First-principles data

Calculations on R-3c NdAlO3(01-12) on P63mc GaN(11-20) with r²SCAN+rVV10 yield a shortest interatomic distance across the interface of 1.86 Å.